We ran HSE on CsMgF3 (Pm-3m) and found that its calculated electronic band gap is 9.09 eV.
We ran r²SCAN+rVV10 on K₅TlP₂S (Imm2) and found that its calculated electronic band gap is 1.64 eV.
When Mn₂CoNi (Imm2) is calculated with r²SCAN, the calculated electronic band gap is 0.00 eV.
We ran r²SCAN+U on Cs₃VCl₂F₄ (P4/mmm) and found that its calculated electronic band gap is 1.73 eV.
When YFeC (P4/nmm) is calculated with GGA-PBE, the calculated electronic band gap is 0.00 eV.
We ran HSE on Rb₄ScCr₂F₁₂ (I4₁md) and found that its calculated electronic band gap is 3.84 eV.
When HfZrO₂S₂ (R3m) is calculated with GW (G₀W₀@r²SCAN), the calculated electronic band gap is 2.07 eV.
We ran HSE on GaNbO₄ (gallium niobate) (P2/c) and found that its calculated electronic band gap is 4.67 eV.